Calculated properties

formula	symmetry	system	theory	remark	isotropic ¹¹⁹Sn hyperfine coupling a [MHz]	axial ¹¹⁹Sn hyperfine coupling b (A∥ = a + 2b) [MHz]
rutile SnO2	P42/mnm	Mg on Sn's site, charge +1, spin 3/2, about Cs symmetry, nucleus: Sn with 6 O at 2.01 to 2.16 Å, 2.16 Å from the atom with the most spin, mean of 2 alike	DD-PBE0 on HSE06 geometries	a lower, rearranged state exists; the ground state is unsure; the isotropic part lacks core polarization	48.2	1.78